{"formula": "Tl2TeCl6", "sg": "Fm-3m", "xc": "HSE06", "calculated smallest direct gap [eV]": 3.43}
{"formula": "SrWO4", "sg": "I4_1/amd", "xc": "PBE", "calculated smallest direct gap [eV]": 4.55}
{"formula": "beta-BiF3", "xc": "HSE06", "calculated smallest direct gap [eV]": 6.73}
{"formula": "RbKSn2", "sg": "C2/c", "xc": "HSE06", "calculated smallest direct gap [eV]": 1.31}